DFT results

crystal  case  functional  remark  result
regular Ge-Ge bond near the nitrided GeO$_{2}$/Ge(001) interface  1.1 Å into the Ge from interface 2, total charge +1, reaction: Ge-H-Ge → Ge-Ge + H on a nearby anion  HISS + transition-state theory with a kT/h prefactor  one path at one site in one model; the products have a lower arrangement; not checked against measurements  log10 of the reverse-reaction rate per second with zero-point vibrational energy correction, 125 °C -19.8; log10 of the reverse-reaction rate per second with zero-point vibrational energy correction, 400 °C -6.2
CH$_{3}$N(CH)CH$_{2}$* + O* -> CH$_{3}$N(C)CH$_{2}$* + OH* on Mo (110)  -  RPBE//rev-vdW-DF2  -  transition-state energy relative to the separately adsorbed reactants 1.18 eV